{"compound": "bare Ir(111) surface", "system": "ordered monolayer of the thiol C6H6S (R-SH → RS* + ½ H2, R = phenyl)", "method": "rev-vdW-DF2", "remark": "not checked against measurements; a thicker slab probably binds a little more strongly; a small difference, which magnifies errors", "differential reaction energy per molecule from 3.93 to 4.49 molecules/nm² (negative = favorable) [eV]": -0.3, "differential reaction energy per molecule from 4.49 to 5.24 molecules/nm² (negative = favorable) [eV]": -0.7}
{"compound": "Mo substituting for Si near the interface of amorphous SiO₂ on single-layer MoS₂", "system": "interface 2, depth 3.1 Å into a-SiO₂, 4 oxygen neighbors", "method": "HISS", "remark": "one site in one model; includes a wider rearrangement of the stack; the same calculation in HSE06 missed its lab check", "thermodynamic charge transition level ε(+1/0) relative to the valence band maximum of monolayer MoS₂ [eV]": 0.18}
{"compound": "the reaction TaH(NH2)Cp2* → Ta(NH2)Cp2* + H* on N-terminated ε-TaN(10-11)", "method": "r2SCAN+rVV10//rev-vdW-DF2", "remark": "the same calculation in rev-vdW-DF2 missed its lab check; an adsorbate's ring lies on the surface, and has nearly left its metal", "activation energy (E_a) relative to the adsorbed reactant state [eV]": 0.89}
{"compound": "amorphous Ga-Zn oxide (Ga:Zn = 5:1)", "system": "Ga atom (bonded to 5 O; to 4 O without the defect; 3.48 Å from the defect) at an O vacancy (charge +2; the missing O was bonded to 3 Ga; nearest metals Ga at 1.8 Å, Ga at 1.9 Å, Ga at 2.6 Å, Ga at 3.2 Å and Ga at 3.3 Å)", "method": "LAK on r2SCAN geometries", "remark": "such values missed their lab check; a learned potential made the glass; includes a lasting rearrangement of the glass", "gallium-71 quadrupolar coupling C_Q [MHz]": -15.5}
{"compound": "CH₃Cl* on Al-terminated NiAl(100)", "method": "rev-vdW-DF2", "remark": "this method missed its lab check", "E_ads (negative if bound) [eV]": -0.49, "energy of formation from CH₄(g), HCl(g) and H₂(g) [eV]": 0.36}
{"compound": "FeF₃ bulk", "space_group": "R-3c", "system": "etch reaction FeF3(s) + 3 CH4(g) → Fe(CH3)3(g) + 3 HF(g)", "method": "ωB97M-V//r2SCAN+rVV10", "remark": "only r2SCAN+rVV10 has a lab check's verdict", "ΔE_overall per atom removed [eV]": 7.42}
{"compound": "SiCl₄* → SiCl₃* + Cl* over RuSi(110) in the CsCl structure type, Ru/Si-terminated, carrying 6.2 CO/nm²", "system": "A = 0.97 nm²", "method": "optB88-vdW//rev-vdW-DF2", "remark": "the same calculation in rev-vdW-DF2 missed its lab check on clean surfaces' barriers; DFT didn't follow the whole path", "activation energy (E_a) relative to the adsorbed reactant state [eV]": 1.21, "transition-state energy relative to the gas-phase reactant [eV]": 0.59}
{"compound": "a-InGaZnO (In:Ga:Zn = 2:3:1)", "system": "O atom (bonded to 1 In, 1 Ga and 1 Zn; 2.86 Å from the defect) at an O vacancy holding one H (charge +1; as H on metal; the missing O was bonded to 1 In, 1 Ga and 2 Zn; nearest metals Zn at 1.9 Å, Zn at 2.0 Å, Ga at 2.1 Å, In at 2.4 Å and In at 3.3 Å)", "method": "HSE06 on r2SCAN geometries", "remark": "such values missed their lab check; a learned potential made the glass", "¹⁷O quadrupolar coupling constant C_Q [MHz]": 4.73}
{"compound": "bare Ag(111)", "system": "ordered monolayer of the alkyne C14H26 (R-C≡CH → RCC* + ½ H2, R = dodecyl), 4.63 molecules per nm², 1 per cell", "method": "r2SCAN+rVV10 on rev-vdW-DF2 geometries", "remark": "this kind of calculation missed its lab check; such changes were mostly too negative", "overlayer-induced change in work function ΔW [eV]": -1.59}
{"compound": "osmium", "space_group": "No. 194", "system": "substitutional Ga (Ga_Os)", "method": "optB86b-vdW on r2SCAN geometries", "remark": "not checked against measurements", "solution energy of Ga relative to bulk Ga [eV]": 0.87}
{"compound": "(CH₃)₂NNH₂* → CH₃N(CH₂)NH₂* + H* on Ru(0001) precovered with 1.3 dmbd nm⁻²", "system": "1.59 nm² cell, dmbd: 2,3-dimethylbutadiene", "method": "RPBE//rev-vdW-DF2", "remark": "the clean surface's cell may differ in width", "E_TS(covered) − E_TS(clean), both relative to the gas phase [eV]": 0.45}
{"compound": "hydroxylated anatase TiO₂(001) surface (4.7 terminal OH/nm²)", "system": "surface O atom (bonded to H and Ti, and to C of the adsorbate; donating an H bond to O; 0.3 Å above the adsorbate-free surface's top heavy atom) beside intact adsorbed butanal, surface concentration Γ = 0.78 nm⁻²", "method": "HSE06 ΔSCF on r2SCAN+rVV10 geometries", "remark": "the real surface's full reconstruction is left out; at best metastable, as a reacted form is lower; a bond of the surface opens", "BE(O 1s) relative to E_vac of the surface prior to adsorption (single-line experimental calibration) [eV]": 539.12, "O 1s CLS relative to the substrate component [eV]": 3.36}